Simulation summary

| Compound | Space group | Case | Method | Result |
|---|---|---|---|---|
| tetragonal ordered Hf0.5Ti0.5Ag | P4mm, #99 | - | PET-OMAD-S (machine-learned potential) | E_f -0.11 eV/atom |
| monoclinic Hf2Zr3C2N3 | Cm, #8 | N_{i}[0], relative to the pure elements, supercell of 30 atoms | DFT-PBEsol | E_form 2.23 eV |
| monoclinic CsVCl6 | C2/m, #12 | - | hybrid DFT (HSE06) | theoretical band gap Eg 2.06 eV |
| NbIr3 | Pm-3m | Mg substituting for Ir, 2.08% Mg | DFT (r2SCAN) | electronic density of states near the Fermi level (within about 0.4 eV) 0.381 states/eV per atom |